First-principles data

| Formula | Space group | System | Method | Theoretical band gap [eV] | lab value |
|---|---|---|---|---|---|
| Zr3Pt2S7Se3 | P3m1, no. 156 | - | HSE06+D3(BJ) | 0.6 | - |
| copper molybdate | Cmcm, no. 63 | uniaxial strain ∥ [100]: +1.6% | HSE06 | 3.5 | - |
| Ca2Pd2GaSn3 | Cm | - | PBEsol | 0.0 | - |
| intermetallic FeNb2Ga2 | P4/mbm, no. 127 | - | r²SCAN | 0.0 | - |
| Ag2HgSnS2Se2 | Fmm2, no. 42 | - | HSE06 | 0.6 | - |
| Ba2Sr2TiGeS8 | Pm, no. 6 | with the lattice vectors of Ba2Sr2PbGeS8 | r²SCAN | 2.5 | - |
| PdS2Br6 | P-1, no. 2 | with the lattice vectors of PdSe2Br6 | HSE06+D3 | 2.6 | - |
| MgHg5SeTe5 | P3m1, no. 156 | uniaxial strain ∥ [1-100]: -0.75% | LDA | 0.0 | - |
| aluminum nitride | R3m, no. 160 | - | r²SCAN | 4.5 | AlN (P63mc): band gap 6.28 eV |
| Mg6TiO8 (magnesium titanium oxide) | Fm-3m, no. 225 | uniaxial strain ∥ [001]: +2% | LDA | 3.6 | - |
| orthorhombic perovskite MgTiO3 | Pnma | - | DD-r2SCANH | 4.5 | MgTiO3 (R-3): band gap 3.7 eV (298 K) |
| Sb4S2TeSeCl4 | Cm, no. 8 | - | GLLB-SC | 2.2 | - |